Computed values

Calculations on Ni2LiAg3H4 (nickel lithium silver hydride) [C2, monoclinic] (on the lattice of Pt2LiAg3H4) with GGA-PBEsol yield an average nearest-neighbor distance of 1.807 Å and an average distance from the Ni site to its 2 nearest neighbors of 1.584 Å. With GGA-PBEsol, we obtain for BaZr3O6 (barium zirconium oxide) [P4/mmm, tetragonal] a density of 6.051 g/cm^3, an average nearest-neighbor distance of 2.199 Å, a lattice parameter a of 4.122 Å, a cell length c of 8.186 Å and a Zr-site bond distance averaged over the first neighbor shell of 2.435 Å.